Computed values

Task: estimate the DFT-PBEsol result for rhombohedral Hf₂NiAl₃ intermetallic (space group R-3m) (remark: without LO-TO splitting).
Answer: top optical phonon 490 cm-1